Computed values

Task: estimate the HSE06@PBE result for a neutral vacant O site (next to 4 Mg and 2 Zn) in Mg3ZnO4 (magnesium zinc oxide) (Cmmm) (periodic cell with 32 atoms).
Answer: calculated widest gap near the Fermi level 3.265 eV and calculated gap between filled and empty levels 3.265 eV

Task: estimate the SevenNet-l3i5 (machine-learned potential) result for neutral N at an interstitial site in rock-salt VC (32-atom cell, V-rich growth conditions).
Answer: defect formation energy 3.12 eV

Task: estimate the rVV10 result for Zr2PtZn intermetallic (P4mm).
Answer: density of states within about 0.4 eV of the Fermi level 0.617 states/eV per atom

Q: What does PBE give for PdAu intermetallic (R-3m)?
A: The lattice constant a is 2.874 Å, the lattice constant c is 13.91 Å, the density is 15.19 g/cm³, the mean distance to the nearest neighbour is 2.851 Å and the shortest distance between two atoms is 2.851 Å.

Q: What does revPBE give for a thin (110)-oriented layer of RuNi intermetallic (around 9 Å thick, {100} surface in the parent cubic setting, substitutional W on the outermost Ru sites)?
A: The calculated band gap is 0.00 eV.

Task: estimate the PBEsol result for NaCl-type SnP.
Answer: calculated band gap 0.00 eV

Q: What does PBEsol give for a neutral vacant N site (next to 6 Ti) in HfTi3N4 (hafnium titanium nitride) (R-3m) (periodic cell with 32 atoms)?
A: The density of states within about 0.4 eV of the Fermi level is 0.390 states/eV per atom.

Task: estimate the PBEsol result for Pb2SnHfBa4O12 (I4/mmm) (remark: doubtful).
Answer: hole mass (harmonic mean over directions) 0.700 m_e

Task: estimate the HSE06@PBE result for a (001) slab of PtPdSe4 (platinum palladium selenide) (P21/c) (8.9 Å thick film).
Answer: electron affinity 4.46 eV

Task: estimate the r2SCAN result for K4Mg3NiF12 (potassium magnesium nickel fluoride) (Im-3m).
Answer: calculated band gap 3.64 eV

Task: estimate the PBE result for a (11-20) slab of Ga2InSbAs2 (P3m1) (8.6 Å thick film).
Answer: mean distance to the nearest neighbour 2.548 Å, distance between the film's outermost nuclei 7.207 Å and shortest distance between two atoms 2.475 Å

Task: estimate the r2SCAN result for HfZrSe4 (hafnium zirconium selenide) (P21/m).
Answer: energy of formation -1.47 eV per atom

Task: estimate the PBE result for Al substituting for Zn (site 3 of 3) in CoZn3O4 (Pm) (1 in 12).
Answer: net spin moment of the cell 0.000 μB and largest spin moment on one atom 2.418 μB

Q: What does HSE06@PBE give for WMoS3Te (Pmn21)?
A: The calculated smallest direct gap is 1.678 eV.

Task: estimate the PBE result for C substituting for N in WC-type NbN (P-6m2) (under +1.5% of biaxial strain in the (0001) plane, 1 in 18) (remark: doubtful).
Answer: density of states within about 0.4 eV of the Fermi level 0.200 states/eV per atom

Task: estimate the PBEsol result for an In substitutional on Ge in SnGeS4 (I-4) (1-in-5 replacement).
Answer: largest spin moment on one atom 0.075 μB

Q: What does PBE give for ZrTiN (zirconium titanium nitride) (Pmn21)?
A: The density of states within about 0.2 eV of the Fermi level is 0.498 states/eV per atom.

Q: What does r2SCAN give for ScInO3 (scandium indium oxide) (R3c)?
A: The lattice constant a is 5.425 Å, the lattice constant c is 14.50 Å, the density is 5.601 g/cm³, the mean distance to the nearest neighbour is 2.084 Å and the shortest distance between two atoms is 2.072 Å.

Q: What does PBE give for C substituting for N (site 4 of 4) in ScAl5N6 (R3) (1 in 12)?
A: The net spin moment of the cell is 0.989 μB.

Q: What does vdW-DF-C09 give for a neutral Si vacancy (next to 6 Ir and 3 Ti) in Ti3Ir3GeSi2 (P3) (27-atom cell, from the pure elements) (remark: doubtful: it includes the strain energy of another functional's geometry)?
A: The defect formation energy is 2.17 eV.

Q: What does r2SCAN give for the (010) surface of GeZrO4 (Cmmm) (10.0 Å film)?
A: The surface energy is 1.39 J/m².

Q: What does PET-MAD-S 1.6 (machine-learned potential) give for Cs2HfS3 (cesium hafnium sulfide) (P21/m)?
A: The energy of formation is -1.70 eV per atom.

Q: What does rev-vdW-DF2 give for a neutral vacant S site (site 1 of 2) in NiPS3 (C2/m) (periodic cell with 30 atoms) (remark: doubtful)?
A: The net spin moment of the cell is 0.129 μB and the largest spin moment on one atom is 0.999 μB.

Q: What does LDA give for the (0001) surface of 4H-Ge (P63/mmc) (20.0 Å film, hydrogen-capped)?
A: The surface energy relative to the bulk and H2 molecules is 0.148 J/m².